Calculated properties

NpFeRh2 in P4/mmm, 237Np Mössbauer spectrum | r2SCAN | Np isomer shift δ (vs. NpAl₂): -36 mm/s
CsHgPo in Immm, orthorhombic | HSE06 | calculated smallest direct band-gap energy E_g,dir: 0.20 eV | calculated band gap with SOC: 0.00 eV
Ca₂Cl₅I₂Rb₃ in I4/mmm, tetragonal | r2SCAN+rVV10 | average electron effective mass: 0.39 m0
MnZr₈ in I4/mmm, tetragonal | r2SCAN | avg. Bader vol. (Zr): 22.3 Å3 | avg. Bader vol. (Mn): 23.2 Å3
AlNi₂Zn in Fm-3m, cubic | r2SCAN | volume-normalised absorption cross-section of a small spherical particle in water over 400–700 nm: 29 μm²/μm³ | volume-normalised absorption cross-section of a small spherical particle in water over 700–1350 nm: 6.8 μm²/μm³
AlGaO₃ in Pna2₁, orthorhombic | r2SCAN shifted to the HSE06 gap | direct absorption onset at α = 1 μm⁻¹: 5.52 eV | calculated E_onset − E_g: 0.07 eV | direct absorption onset at α = 10 μm⁻¹: 6.66 eV | direct absorption coefficient at 589 nm: 0.00 per μm | ideal solar cell efficiency for a 0.5 μm thick absorber with direct absorption only: 0.0 %
NpPu₃Rb₄Te₈ in R-3m, rhombohedral | r2SCAN+rVV10 | net magnetization: 1.2 μB/atom
BaNd2FeS5 in I4/mcm | r2SCAN | ⟨μ_spin(Fe)⟩ including induced moments: 4 Bohr magnetons